Computed values

C vacancy with added 2 H near the interface of SiO2 on the polar faces of 4H-SiC, d = 3.8 Å into 4H-SiC, interface 1: SiO2/Si-face 4H-SiC(0001) | r²SCAN (remark: one site in one model; the same calculation in HSE06 missed its lab check) | transition level above valence band of 4H-SiC (+2/+1): 0.96 eV | transition level above valence band of 4H-SiC (+1/0): 1.24 eV | transition level above valence band of 4H-SiC (0/-2): 2.51 eV
a C dangling bond (backed by three Si) with B in place of the C near the interface of Al2O3 on 4H-SiC(0001), 1.1 Å into the 4H-SiC from interface 2, the C face, (000-1), of 4H-SiC against Al2O3 | HSE06 (remark: one site in one model; this method missed its lab check) | transition level above valence band of 4H-SiC (+1/0): 0.20 eV | transition level above valence band of 4H-SiC (0/-1): 1.87 eV | transition level above valence band of 4H-SiC (-1/-2): 2.59 eV